First-principles data

| compound | functional | remark | E_th (thermochemical, 0 K) [eV] |
|---|---|---|---|
| e + Al(SiH3)Cl → SiH3 + AlCl+ + 2e (dissociative ionization, gas phase) | B2GP-PLYP-D3(BJ)//ωB97X-D3(BJ) | not checked against measurements | 10.17 |
| ionizing electron collision that splits a free AuO molecule to give O + Au⁺ + 2e | B2GP-PLYP-D3(BJ)//ωB97X-D3(BJ) | not checked against measurements; includes a large, rough spin-orbit shift | 11.28 |
| reaction MgCl(SH)(g) + e⁻ → Mg(SH)⁺(g) + Cl(g) + 2e⁻ | ωB97M-V//ωB97X-D3(BJ) | not checked against measurements | 12.02 |
| the gas-phase dissociative ionization e⁻ + CoOF2 → CoF2⁺ + O + 2 e⁻ | PBE0-D3(BJ)//ωB97X-D3(BJ) | not checked against measurements | 12.70 |
| reaction ZnClI(g) + e⁻ → ZnCl⁺(g) + I(g) + 2e⁻ | CCSD(T)//ωB97X-D3(BJ) | not checked against measurements | 12.16 |
| gas-phase dissociative electron attachment e⁻ + InMe2(NCO) → InMe2⁻ + NCO | PBE0-D3(BJ)//ωB97X-D3(BJ) | not checked against measurements | 2.95 |
| the gas-phase dissociative ionization e⁻ + LaBr2(NH2) → LaBr2⁺ + NH2 + 2 e⁻ | CCSD(T)//ωB97X-D3(BJ) | not checked against measurements | 10.23 |
| gas-phase dissociative ionization e⁻ + GaCl3(NHMe2) → GaCl2(NHMe2) + Cl⁺ + 2 e⁻ | B2GP-PLYP-D3(BJ)//ωB97X-D3(BJ) | not checked against measurements | 17.44 |